Simulation summary

- non-crystalline Ga₂O₃, metal with a share of the trapped electrons at interstitial H (charge -1; with two electrons trapped on metals): r2SCAN ΔSCF (remark: not checked against measurements; a learned potential made the glass; most sites include a lasting rearrangement of the glass; most sites are probably less stable than at charge +1) 1σ scatter in ΔE_B(Ga 2p) over 29 sites where the atom is Ga 0.28 eV